Computed values

[PET-MAD-S 1.6 (machine-learned potential)] monoclinic AuGa (P2₁/m, No. 11), on the lattice of AuAl (remark: doubtful: it relaxed to a cell whose proportions differ from the given one's by over 8%): polycrystalline shear modulus in the Voigt-Reuss-Hill approximation = 26.29 GPa, E_Hill = 72.58 GPa, Poisson's ratio from the Hill-averaged bulk and shear moduli = 0.380, aggregate compressional wave velocity VP = 3.273 km/s, vt (polycrystal) = 1.439 km/s, ΘD (elastic) = 186.5 K
[r²SCAN] orthorhombic PuAl₂ (Cmmm, No. 65): density of states within about 0.4 eV of the Fermi energy = 0.951 states/eV per atom, highest spin magnetic moment among all atomic sites = 5.152 Bohr magnetons
[CHGNet 0.3.0+D3(BJ) (machine-learned potential)] monoclinic C₂₄H₁₆ (P2₁, No. 4), at 2 GPa (remark: doubtful: it relaxed to a cell whose proportions differ from the given one's by over 8%): frequency of the lowest Γ-point optical mode (negative values denote imaginary frequencies) = 16.84 cm^-1
[r2SCAN+rVV10] tetragonal Rb₂MnBr₄ (I4/mmm, No. 139) (remark: not the ground state): average volume per atom = 33.6 Å³/atom
[r²SCAN] orthorhombic NiPt (Pmma, No. 51), at 6 GPa: a-axis length = 4.275 Å, b-axis length = 2.717 Å, c lattice constant = 4.425 Å, theoretical density = 16.40 g/cc, avg. NN distance rNN = 2.570 Å, minimum first-shell distance around Pt = 2.570 Å
[revTPSS] Hf2PtNiSi4 (Pm), +0.75% biaxial strain in the (001) plane: density of states within about 0.2 eV of the Fermi energy = 0.287 states/eV per atom
[r²SCAN] triclinic MgLi₂SiS₄ (P1, No. 1): energy at which optical absorption first reaches 10 per micrometre = 4.343 eV, reflectance (589 nm) = 13.81 %, optical constant n at 589 nm = 2.183, k at 589 nm = 0.000, optical constant n at 193 nm = 2.552, k at 193 nm = 1.277
[LDA] tetragonal Cs₂Ca₂PAs (P4mm, No. 99), on the lattice of Cs2Sr2PAs: calculated smallest valence-to-conduction band gap at the same k-point = 1.145 eV